DFT-LDA predicts that a neutral Ge vacancy in Ti6GeSi2 in P31m (54-atom cell) has an average DOS within approximately ±0.4 eV of the Fermi level of 0.813 states/eV per atom.